Calculated properties

compound & space group & functional & E_form [eV/atom] & observed \\
\hline
Cl3Zr & P63/mcm & r2SCAN & -2.06 & Cl3Zr (phase not stated): formation enthalpy -171 kcal/mol (298 K) \\
AsBa5Ge2 & I4/mcm & r2SCAN & -0.84 & - \\
IrLi2O3 & P-1 & r2SCAN & -1.56 & - \\
Ca2InN2 & C2/m & r2SCAN & -0.68 & - \\